Computed values

## Gd2H2BrCl3 (P3m1)
r²SCAN+rVV10 results
spacing between the uppermost valence band and the next one of like spin: 0.26 eV